Calculated properties

When ScHfTi2O4 (P2/m) is calculated with SevenNet-l3i5 (machine-learned potential) (remark: without LO-TO splitting), the top zone-centre optical mode is 479 cm-1. When PoTeSe4 (P2/m, monoclinic) is calculated with DFT-LDA, the lowest optical phonon frequency at Γ (imaginary shown as negative) is 20.21 cm-1. We ran GW (G0W0@PBE) on LT-TiPtGe (ε_biax = -3% in the (110) plane) and found that its calculated E_gap is 1.09 eV. We ran rVV10 on PbCdBr2I2 (C2/m, monoclinic) (+1.12% shear deformation between [010] and [001]) (remark: without LO-TO splitting) and found that its top zone-centre optical mode is 129 cm-1.